Computed values

crystal & symmetry & case & experiment & functional & remark & result \\
\hline
stannite Cu2CdSiTe4 & I-42m & +3% biaxial (110) strain at constant perpendicular cell length & - & SevenNet-l3i5+D3(BJ) (machine-learned potential) & - & lowest zone-center optical phonon frequency (negative if imaginary) 43.48 cm^-1 \\
V2CdCl6 & C2/m & - & - & r2SCAN+D3(BJ) & not the ground state & lowest zone-center optical phonon frequency (negative if imaginary) 50.35 cm^-1 \\
CuAg2In & I4/mmm & - & - & r²SCAN & - & lowest zone-center optical phonon frequency (negative if imaginary) 81.20 cm^-1 \\
Y4In3GaSe2 & Pm & uniaxial strain ∥ [010]: +1.6% & - & PET-OMat-S (machine-learned potential) & - & lowest zone-center optical phonon frequency (negative if imaginary) 59.72 cm^-1 \\
tetragonal SiS2 & I-42d & - & - & GGA-PBEsol & - & lowest zone-center optical phonon frequency (negative if imaginary) 114.8 cm^-1 \\
AsFCl2 & Cm & under 6 GPa & - & HSE06+D3(BJ) & - & lowest zone-center optical phonon frequency (negative if imaginary) 98.68 cm^-1 \\
Mg2IrCu3 & R-3m & - & - & GGA-PBEsol & - & lowest zone-center optical phonon frequency (negative if imaginary) 80.94 cm^-1; 300 K lattice-scattering resistivity in the basal plane 12.14 μΩ·cm; phonon-limited resistivity along the c axis at room temperature 16.59 μΩ·cm; electron-phonon interaction constant lambda 0.246; electron MFP at room temperature 9.750 nm \\
TiNbMo6 & P4/mmm & - & - & GGA-PBEsol & - & lowest zone-center optical phonon frequency (negative if imaginary) 148.8 cm^-1; 300 K lattice-scattering resistivity in the basal plane 6.002 μΩ·cm; phonon-limited resistivity along the c axis at room temperature 5.939 μΩ·cm; electron-phonon interaction constant lambda 0.308; electron MFP at room temperature 12.88 nm \\
Ti4TaV3Mn2 & Amm2 & +2% uniaxial strain along [100] & - & PET-OMAD-S (machine-learned potential) & - & lowest zone-center optical phonon frequency (negative if imaginary) 23.72 cm^-1 \\
InGa4AlSb6 & P3m1 & -3% uniaxial strain along [11-20] & - & r²SCAN & - & lowest zone-center optical phonon frequency (negative if imaginary) 27.53 cm^-1 \\
LuAsTe & P4/nmm & - & - & r²SCAN & - & lowest zone-center optical phonon frequency (negative if imaginary) 55.66 cm^-1 \\
Zr2Si3 & Fdd2 & - & - & GGA-PBEsol & - & lowest zone-center optical phonon frequency (negative if imaginary) 107.0 cm^-1; electron-phonon interaction constant lambda 0.842; electron MFP at room temperature 2.814 nm \\
Nb4VMo & P-3m1 & - & - & MACE-MPA-0 (machine-learned potential) & - & lowest zone-center optical phonon frequency (negative if imaginary) 140.8 cm^-1 \\
NaMoCl6 & R-3 & - & - & PET-OMat-S (machine-learned potential) & - & lowest zone-center optical phonon frequency (negative if imaginary) 52.80 cm^-1 \\
Rb4HClBr2 & P2/m & -2% uniaxial strain along [001] & - & GGA-PBEsol & - & lowest zone-center optical phonon frequency (negative if imaginary) 33.98 cm^-1 \\
CdSiN2 & I-42d & - & - & GGA-PBEsol & - & lowest zone-center optical phonon frequency (negative if imaginary) 124.9 cm^-1; lattice thermal conductivity (κ_xx + κ_yy + κ_zz)/3 at room temperature 25.23 W/m·K; lattice thermal conductivity κ_⊥ (normal to c) at room temperature 25.98 W/m·K; κ_L along the c axis at room temperature 23.75 W/m·K; direction-averaged lattice contribution to the thermal conductivity at room temperature with every element isotopically pure 26.88 W/m·K \\
LiLu2RuO6 & P2_1/c & -2.4% [010] uniaxial strain, lateral dimensions fixed & - & PET-OMat-S (machine-learned potential) & - & lowest zone-center optical phonon frequency (negative if imaginary) 52.33 cm^-1 \\
Sr2TeBr2 & R-3m & uniaxial strain ∥ [0001]: +1.5% & - & rVV10 & - & lowest zone-center optical phonon frequency (negative if imaginary) 53.62 cm^-1 \\
Ni9InSb2 & P-3m1 & - & - & MACE-MPA-0 (machine-learned potential) & - & lowest zone-center optical phonon frequency (negative if imaginary) 89.95 cm^-1 \\
TiMo2Cu & F-43m & - & - & MACE-MPA-0 (machine-learned potential) & - & lowest zone-center optical phonon frequency (negative if imaginary) 168.3 cm^-1 \\
CsScS2O8 & P-3m1 & at the lattice parameters of RbScS2O8 & unstrained CsScS2O8 (trigonal, anhydrous alum type, P321): refractive index 1.56 (single crystal, at 589 nm, along c) & r²SCAN & - & lowest zone-center optical phonon frequency (negative if imaginary) -98.83 cm^-1; relative permittivity ε_r (electronic contribution, averaged over directions) 2.589; directionally averaged long-wavelength refractive index 1.609 \\
NaSrP & F-43m & - & - & LDA & - & lowest zone-center optical phonon frequency (negative if imaginary) 169.7 cm^-1 \\
Hf2GaBi3 & P-4m2 & (001) biaxial strain, ε = -3% & - & GGA-PBEsol & - & lowest zone-center optical phonon frequency (negative if imaginary) 65.05 cm^-1 \\
RbCuSeTe2 & C2/c & - & - & GGA-PBEsol & - & lowest zone-center optical phonon frequency (negative if imaginary) 26.54 cm^-1 \\
chalcopyrite CuAlSe2 & - & uniaxial strain ∥ [110]: +1.5% & - & LDA & - & lowest zone-center optical phonon frequency (negative if imaginary) 63.91 cm^-1 \\
spinel Mg2GeO4 & - & - & refractive index 1.768 (spinel, at 589 nm) & GGA-PBEsol & - & lowest zone-center optical phonon frequency (negative if imaginary) 202.2 cm^-1; relative permittivity ε_r (electronic contribution, averaged over directions) 3.443; directionally averaged long-wavelength refractive index 1.855; refractive index difference n_e − n_o 0.000 \\
NaAg4Cl5 & I4/mmm & +1.5% [001] uniaxial strain, lateral dimensions fixed & - & HSE06 & - & lowest zone-center optical phonon frequency (negative if imaginary) 25.38 cm^-1 \\
MgHfAgZn & F-43m & - & - & GGA-PBEsol & - & lowest zone-center optical phonon frequency (negative if imaginary) 117.5 cm^-1; electron MFP at room temperature 8.949 nm \\
Ni2PbO4 & Fd-3m & - & - & r²SCAN & - & lowest zone-center optical phonon frequency (negative if imaginary) 103.4 cm^-1 \\
Na2CdSiSe4 & I-42m & - & - & PBEsol+D4 & - & lowest zone-center optical phonon frequency (negative if imaginary) 55.81 cm^-1; relative permittivity ε_r (electronic contribution, averaged over directions) 6.637; directionally averaged long-wavelength refractive index 2.576; refractive index difference n_e − n_o 0.361 \\
Y2Sc2AlN5 & R3m & - & - & r²SCAN & - & lowest zone-center optical phonon frequency (negative if imaginary) 103.2 cm^-1 \\
Ca2HfVSb4 & P2/m & - & - & HSE06 & - & lowest zone-center optical phonon frequency (negative if imaginary) -87.51 cm^-1 \\